1. Se₅S₄ in P1: PBEsol+D3 electron effective mass 0.21 m_e
2. Ba3SrO2I4 in Cm: HSE06@PBE computed band gap 4.36 eV
3. ZrSi2 in Cmcm, (110) surface, 3.6 Å film: DFT (r2SCAN) (remark: doubtful: it includes the strain energy of another functional's geometry) surface energy 1.97 J/m2
4. GeSiO₄ in P2₁, Va_O⁰ (site 4 of 4), 24-atom supercell, referenced to the pure elements: DFT (PBE) formation energy 3.00 eV
5. MgCdZnO3 in Cm, neutral Cd vacancy (site 1 of 2), 36-atom cell, from the pure elements: MACE-MPA-0+D3(BJ) (machine-learned potential) formation energy 3.89 eV
6. HfSeTe in P2/m: HSEsol (remark: doubtful: the step to a band edge, which was taken from another method's bands, may not hold here) computed band gap 0.00 eV
7. InSe in R3m: HSE06@PBE computed smallest direct gap 0.899 eV [measured: smallest direct gap = 1.35 eV (rhombohedral)]
8. Li₂TiO₃ in Immm, Ti_Li⁰, calculated in a cell of 30 atoms: DFT (PBEsol) computed widest gap near the Fermi level 2.287 eV, computed gap between filled and empty levels 0.000 eV
9. matlockite (PbFCl) in P4/nmm, (100) surface, 10.2 Å slab: RPBE surface energy 0.27 J/m2
10. GeBiSbSe₄ in R3m, Se_Sb⁰, 28-atom supercell, referenced to the pure elements: DFT (LDA) (remark: doubtful: it includes the strain energy of another functional's geometry) formation energy 1.39 eV
11. 4H-ZnS(112̄0) surface, 3.8 Å slab: DFT (PBE) surface energy 0.30 J/m2
12. TaWMo(100) surface in Fmm2, 4.8 Å slab: PET-OMat-S (machine-learned potential) surface energy 3.25 J/m2
13. HfPdBi(110) surface in I4mm, 9.6 Å slab: DFT (PBE) density of states within about 0.2 eV of the Fermi level 0.682 states/eV per atom
14. ScHfCu₂(110) surface in P4/mmm, 9.0 Å slab: DFT (PBE) density of states within about 0.2 eV of the Fermi level 1.085 states/eV per atom
15. MgZnCl₄ in C2/m: PBE+D3(BJ) electron effective mass 0.47 m_e
16. anatase TiO₂(110) surface in I4₁/amd, 4.0 Å slab: DFT (LDA) surface energy 1.88 J/m2 [measured: TiO2 (anatase, I41/amd): mean surface energy = 0.74 J/m² (anhydrous surface)]